Formula & Space group & Case & Functional & Calculated bandgap energy [eV] \\
\hline
ordered W0.5Mo0.5O3 & - & two-dimensional structure, -1.5% in-plane biaxial strain & HSE06 & 1.07 \\
Sr3SbCl3 & Pm-3m & - & RPBE+D3 & 1.89 \\
K2TeBrF6 & Fm-3m & - & PBEsol & 0.00 \\
Cu3Co3Mg2C2 & P-4m2 & P = 5 GPa & r²SCAN & 0.00 \\